{"compound": "tetragonal Cs4F2ICl", "space_group": "P4/mbm", "method": "r2SCAN", "remark": "doubtful: it includes the strain energy of another functional's geometry", "energy relative to the P4/m ordering [meV atom⁻¹]": 8.964}